DD-r2SCANH gives BeHg$_3$TeS$_3$ in R3m (-2.4% uniaxial strain along [1-100], other dimensions held) a calculated E$_g$ of 1.29 eV.
hybrid DFT (HSE06) predicts that SrTe in P6$_3$/mmc (at 6 GPa) has a lattice parameter a of 4.430 Å, a unit cell dimension c of 7.822 Å, a calculated density of 5.377 g/cm³, a mean NN distance of 3.219 Å, a shortest bond length from Te to its first coordination sphere of 3.219 Å and a longest Te–X distance (X = first-shell neighbor) of 3.219 Å. Measurements on SrTe (rock-salt, Fm-3m) at ambient pressure find a density of 4.83 g/cm³.
DFT (PBEsol) predicts that VW2CN2 in C2 (remark: without LO-TO splitting) has an ω$_{max}$(Γ) of 731 1/cm.
hybrid DFT (HSE06) gives Rb$_4$HCl$_2$Br in P2/m a calculated smallest direct gap of 4.679 eV.